Simulation summary

melt-quenched amorphous InGaZnO₄ (quench rate 3 K/ps), Zn atom (bonded to 4 O; 2.74 Å from the defect) at an O vacancy holding two H (charge +2; as one H on metal and a hydroxyl; the missing O was bonded to 3 In and 1 Zn; nearest metals In at 2.1 Å, In at 2.1 Å, In at 2.6 Å, Zn at 2.7 Å and Ga at 3.2 Å) by LAK on r2SCAN geometries (remark: such values missed their lab check; a learned potential made the glass) → electric quadrupole interaction constant C_Q(⁶⁷Zn) 19.3 MHz